Zn2GeP2Cl2 [C2], sheet, 2 layers by MACE-MPA-0+D3(BJ) (machine-learned potential) → cleavage energy 0.37 J/m²